Formula & Space group & Case & Functional & Remark & Result \\
\hline
lithium-doped ZnTe with a dopant concentration of 10^16.9 cm⁻³, grown at 520 °C and anion share 1 & - & - & VASP (PBEsol) & in holes, at the solubility limit & log10 of the doping limit per cm³ 19.89 \\
fourfold-coordinated vacancy adjacent to Ge in ZrO2 at Δμ(O) = −3 eV & - & - & our DFT code (r2SCAN, Freysoldt) & - & optical depth of the first electron 3.38 eV; correlation energy U -0.983 eV \\
NaNb2Se4 & P-3m1 & - & r2SCAN meta-GGA & - & density 5.73 g/cm³; cohesive energy 4.54 eV/atom; states at Fermi level 0.45 per eV per atom \\
ThSnI6 & P-31c & - & HSE06 hybrid DFT & - & theoretical band gap 3.32 eV \\
ZnSO4·H2O & C2/c & - & r2SCAN+rVV10 & - & hole self-trapping energy 0.71 eV; depth of the self-trapped hole's level 2.11 eV \\
CuAlS2 (dopant: Mg, doping density: 10^15/cm³, growth: 850 °C at anion share 1 and Cu share 1) & - & - & VASP (PBEsol with hybrid band edges) & - & log10 of the holes per cm³ 15.77; log10 of the compensating charge per cm³ 18.49; supersaturation -1.24 eV \\
LaFeGe3 & I4mm & - & DFT-LDA & - & formation energy -0.60 eV/atom \\
Cu2O, doped with 10^16 cm⁻³ Na, grown at 600 °C with anion share 0.8 & - & - & our DFT code (r2SCAN) & - & acceptor level 0.145 eV; log10 of the compensating charge per cm³ 13.69 \\
Al3GaAs4/GaAs (cation first, ε = +1% in GaAs) & - & - & VASP (PBE) & positive if it keeps its carrier in the second material & valence band offset 0.380 eV; conduction band offset 0.327 eV \\
AcP & Fm-3m & - & r2SCAN+rVV10, harmonic & - & lowest optical phonon at Γ (negative if imaginary) by r2SCAN 144 cm⁻¹; highest phonon at Γ without the LO shift by r2SCAN 144 cm⁻¹; lowest phonon among the waves that double the cell (negative if imaginary) by r2SCAN 68 cm⁻¹; most imaginary phonon (negative, or 0 if there is none) by r2SCAN 0 cm⁻¹; top of the phonon spectrum by r2SCAN 273 cm⁻¹; mean phonon frequency by r2SCAN 146 cm⁻¹ \\
ScCs3Br6 & C2/c & - & r2SCAN+rVV10 & - & magnetic moment 0.00 μB/atom \\
WTeSe & C2/m & - & optB86b-vdW & - & exfoliation energy 25.1 meV/Å² \\
AlPt2Li & Fm-3m & - & r2SCAN+rVV10 & - & formation energy -0.97 eV/atom \\
SrCCl & C2/m & (001) surface & r2SCAN+rVV10 & - & ionization potential 6.79 eV \\
GaAlSeS2 & P-3m1 & - & HSE06 hybrid DFT & - & theoretical least direct gap 2.78 eV \\
strained Si with [Ga] = 1×10¹⁷ cm⁻³ and ε = +0.6% & - & - & VASP (PBEsol) & the next with an even envelope & splitting to the next level 30.0 meV \\
IrNa3F6 & P21/c & - & r2SCAN meta-GGA & - & theoretical band gap 3.11 eV \\
RbSiHS & P21/m & - & HSE06 hybrid DFT & - & theoretical least direct gap 1.96 eV \\
ZrInF7 & P42nm & - & r2SCAN meta-GGA & - & formation energy -3.47 eV/atom \\
HfO2: the (−111) surface of monoclinic HfO2 with 4 H added and 1 O removed, structure 6812c3 & - & - & r2SCAN meta-GGA & - & energy from the start -2.31 eV \\
SiC (polytype 4H, dopant Al, dopant concentration 10^17.5/cm³, growth temp. 1450 °C, anion share 1) & - & - & our DFT code (r2SCAN) & - & log10 of the holes per cm³ 17.09; log10 of the solubility per cm³ 19.85; supersaturation -1.42 eV \\
SrCsI3 & Cmcm & - & r2SCAN+rVV10 & - & magnetic moment 0.00 μB/atom \\
BiLaCl6 & P-6 & - & r2SCAN+rVV10 & - & magnetic moment 0.00 μB/atom \\
TcLi5O6 & C2/m & - & HSE06 hybrid DFT & - & theoretical band gap 2.58 eV \\